Crystal; Symmetry; Method; Result; experiment
γ-Ti3O5; -; r2SCAN+U; "calculated density 4.26 g/cm3; decomposition energy (negative if stable) 14 meV/atom"; density = 4.35 g/cm³ (γ, monoclinic, X-ray density)
Gd2 H3 O3 Y1; Imm2; DFT-r2SCAN; "calculated density 6.62 g/cm3; decomposition energy (negative if stable) 1 meV/atom; cohesive energy 5.52 eV atom⁻¹"; -